Calculated properties

*HfHNF → *HfNF + *H on the Hf/N-terminated HfN(100) facet
functional: rev-vdW-DF2
remark: this method puts whole depositions too far uphill
reaction energy for separately adsorbed reactants and products: 0.63 eV

P63mc 4H-SiC with 1.56% substitution of C by Mg (7.6×10²⁰ cm⁻³), q = 0 dopants repeated periodically, hexagonal site bonded to 4 Si, r2SCAN lattice constants of the undoped host, Cₛ site symmetry, spin-orbit omitted
functional: LAK on r²SCAN geometries
remark: not checked against measurements; another form is close in energy, and other methods may prefer it
shift on doping of the fourth-lowest level into which the conduction band edge splits (minority spin): 0.209 eV
spectral weight of the fourth-lowest level into which the conduction band edge splits (minority spin): 9 %